According to r²SCAN+rVV10, an ErAuSn (100)/InGaSb2 (100) [zincblende (110)] junction has a work of separation (WoS) of 1.14 J/m2, a minimum interfacial distance of 2.76 angstrom and an interface dipole (ID) of -0.63 eV.